Calculations on an O atom (bonded to 2 In and 2 Zn; 2.79 Å from the defect) at an O vacancy with one H 2.6 Å away (charge -1; as H on metal; the missing O was bonded to 2 In and 1 Zn; the metals nearest to the vacant site are Zn at 1.7 Å, In at 1.7 Å, In at 1.9 Å, In at 3.2 Å and Zn at 3.7 Å) in In-Zn-O in the amorphous phase (In:Zn at. ratio 1:2) with DFT-r2SCAN (remark: not checked against measurements; a learned potential made the glass; metals trap two of the electrons, and in HSE06 such forms are almost never as stable as charge +1; without the cell's charged background, about 0.2 eV higher per unit of positive charge; with the core hole its sign may differ) yield an initial-state O 1s binding-energy shift (relative to its element's mean in the defect-free film) of 0.24 eV and an initial-state O 1s binding-energy shift (relative to the same atom without the defect) of 0.06 eV. With HISS, we obtain for substitutional Pd (Pd_C) in diamond (C) (net spin moment: 2 μB for charge 0, 3 μB for charge -1) (remark: the spin is unsure) a mass-weighted displacement ΔQ between the charge states (0/-1) of 1.09 amu^½ Å and a largest displacement of an atom between the charge states (0/-1) of 0.11 Å. Calculations on an ordered monolayer of the phosphonic acid C7H9O3P (R-PO(OH)2 → RPO3H* + ½ H2, R = benzyl) on bare Ni(111) surface (1-molecule cell, 3.21 molecules/nm²) with optB88-vdW on rev-vdW-DF2 geometries (remark: this kind of calculation missed its lab check; such changes were mostly too negative; noisy by about 0.05 eV) yield a change in work function on coating of -1.45 eV. Calculations on the oxidative addition IrCl3(g) + Si2H6(g) → Ir(SiH3)2Cl3(g) with CCSD(T)//ωB97X-D3(BJ) (remark: the same calculation in ωB97M-V missed its lab check on activation energies; strong spin-orbit coupling is left out; its basis overbinds saddles with such heavy atoms, so the barrier is probably too low) yield an activation enthalpy at 298 K (from separated reactants, triplet path) of -113.9 kJ/mol. Calculations on the etch step Br2(g) → Br (on 1 Hf and 1 O) + Br (on 2 Hf), with the surface's Hf-O formed, and Hf-O parted (Br2 breaking its Br-Br bond) on bare monoclinic HfO2(001) (1.06 nm² cell) with r2SCAN+rVV10 (remark: the saddle covers only a later part of the step; the surface is metastable, as it has a lower form) yield a Br-Br distance at the transition state (a bond that the reaction breaks) of 3.44 Å and a lower bound on the transition state's imaginary frequency of 57 cm-1. With r2SCAN+rVV10, we obtain for SiMe2Cl2 adsorbed on Si(111), with one H on each top Si atom (molecular adsorption, coverage 0.87 nm⁻²) a net Bader charge on the adsorbate of -0.01 e and a vacuum level shift on adsorption of -0.47 eV. Calculations on a P antisite on the In site (P_In) in zinc-blende InP [F-43m, #216] (charge 0, C3v symmetry, local vibrational mode: the 2nd highest of 6, mostly of atoms other than the defect's P, 2-fold degenerate, in a phonon gap) with DFT-r2SCAN yield a share of the mode's kinetic energy (on a P 2.26 Å from the defect's P, the highest in share of 3 such) of 0.27, a share of the mode's kinetic energy (on a P 2.26 Å from the defect's P, the 2nd highest in share of 3 such) of 0.25 and a share of the mode's kinetic energy (on a P 2.26 Å from the defect's P, the 3rd highest in share of 3 such) of 0.17. With DFT-r2SCAN, we obtain for a Ga atom (bonded to 5 O; 3.53 Å from the defect) at an O vacancy holding two H (charge 0; as two H on metals; the missing O was bonded to 2 In and 2 Ga; nearest metals Ga at 1.6 Å, Ga at 1.9 Å, In at 2.9 Å, In at 3.4 Å and In at 3.5 Å) in amorphous indium gallium zinc oxide with an atomic ratio of In:Ga:Zn = 3:2:1 (remark: such values missed their lab check; a learned potential made the glass; includes a lasting rearrangement of the glass) a quadrupole coupling C_Q of ⁷¹Ga of 9.1 MHz and a field-gradient asymmetry η of 0.47. With LAK on r2SCAN geometries, we obtain for AlN (P63mc) with Si on 1.39% of the Al sites (6.7×10²⁰ cm⁻³) (periodic array of neutral dopants, at the undoped r2SCAN lattice, site symmetry m, no spin-orbit coupling) (remark: not checked against measurements; another form is close in energy, and other methods may prefer it) a magnetic moment per dopant of 1 μB, a magnetic moment on Si of 0.10 μB and a magnetic moment on Si's neighbors of 0.13 μB. With transition-state theory on RPBE//r2SCAN+rVV10, we obtain for the reaction PH2* → PH* + H* (decomposition of an adsorbed fragment; the group's H moves to a surface Si atom that is two bonds from its site) at the two atoms of one dimer (Si-PH2 and Si-H) on otherwise clean Si(001)-2×1 with one C atom substituted at the nearest equivalent top-layer site that is not bonded to the site (A = 2.36 nm² per surface cell) (remark: r2SCAN+rVV10 missed its lab check on barriers; a bare dimer is flat rather than buckled in some state) a log10 of the rate constant of crossing the barrier in s⁻¹ (400 °C) of 5.1, a log10 of the rate constant of crossing the barrier in s⁻¹ (600 °C) of 6.8, a log10 of the rate constant of crossing the barrier in s⁻¹ (800 °C) of 7.9 and a log10 of the rate constant of crossing the barrier in s⁻¹ (1000 °C) of 8.6. With DFT-r2SCAN, we obtain for the N-Si pair (N_O–Si_Hf) in HfSiO4 [I41/amd, #141] (q = +3) (remark: such values missed their lab check) an initial-state O 1s binding-energy shift from the perfect crystal (one atom 1.9 Å from the defect's centre) of 3.46 eV, an initial-state O 1s binding-energy shift from the perfect crystal (one atom 2.1 Å from the defect's centre) of 2.87 eV, an initial-state O 1s binding-energy shift from the perfect crystal (one atom 2.2 Å from the defect's centre) of 1.66 eV, an initial-state O 1s binding-energy shift from the perfect crystal (one atom 2.3 Å from the defect's centre) of 1.98 eV, an initial-state O 1s binding-energy shift from the perfect crystal (one atom 2.6 Å from the defect's centre) of -0.08 eV and an initial-state O 1s binding-energy shift from the perfect crystal (one atom 2.7 Å from the defect's centre) of 1.45 eV. With PBEsol ΔSCF on r2SCAN+rVV10 geometries, we obtain for a Hf atom (bonded to 4 N, and to O of the surface) of intact adsorbed Hf(NMe2)4 on AlN(10-10) slab with each top Al terminated by a single OH and each top N by a single H (areal coverage of 1.08 per square nanometer) (remark: its lab check passed, but had no case like this; the surface is metastable, as it has a lower form; its calibration, in a metal, may not carry over; at best metastable, as a reacted form is lower; less sure for a transition metal in a compound) a core-level Hf 4f7/2 binding energy (from the vacuum level of the adsorbate-free surface, calibrated to one measured line) of 19.11 eV.